Computed values

With r2SCAN ΔSCF on r2SCAN+rVV10 geometries, we obtain for a surface Pd atom (bonded to 9 Pd, and to Cl of the adsorbate; 0.1 Å above the adsorbate-free surface's top heavy atom; one of 6 alike) beside the adsorbed product of the step WCl5 → WCl4* + Cl* on bare Pd(111) (coverage 0.95 per nm²) (remark: its lab check passed, but had no case like this; the product may have lower forms) a Pd 3d5/2 BE (vs. E$_F$, one-point calibration to experiment) of 334.94 eV, a ΔE$_B$(Pd 3d5/2) relative to the substrate line of -0.14 eV, an initial-state contribution to the Pd 3d5/2 core-level shift relative to the substrate peak of -0.29 eV and a relaxation contribution to the Pd 3d5/2 chemical shift with respect to the substrate peak of 0.15 eV.